Simulation summary

| Crystal | Space group | Case | Method | Result |
|---|---|---|---|---|
| SrTa2H6 | Cc | - | r²SCAN, harmonic | lowest optical phonon frequency ω_opt(Γ) in r2SCAN (< 0 if imaginary) 40 cm^-1; r2SCAN maximum zone-center phonon frequency without the nonanalytic correction 1805 cm^-1; lowest phonon frequency at cell-doubling wave vectors from r2SCAN (negative values denote imaginary modes) -154 cm^-1; largest-magnitude imaginary frequency in the r2SCAN phonon spectrum (shown as negative, 0 if none) -154 cm^-1; highest frequency in the r²SCAN phonon dispersion 1805 cm^-1 |
| AgGeSb2 | Pm | NSP calculation | r²SCAN+rVV10 | mass density 6.92 g/cm3; cohesive energy of the solid 3.15 eV atom⁻¹; DOS at the Fermi level 0.252 per eV per atom |
| Ni16O15(OH)2 | P-1 | - | r²SCAN+U+rVV10 | bulk modulus B0 197 GPa |
| NiAlGe2 | P-3m1 | - | DFT (r2SCAN) | mass density 5.56 g/cm3; E_compound − E_competing phases 26 meV per atom; cohesive energy of the solid 4.31 eV atom⁻¹; DOS at the Fermi level 0.20 per eV per atom |